crystal  space group  theory  remark  enthalpy of mixing ΔH_mix from the Cmmm end members YSc3Sb4 and YSc3As4 [meV/atom]
As5Sb3Sc6Y2  Imm2, No. 44  WC  doubtful: it includes the strain energy of another functional's geometry  57.53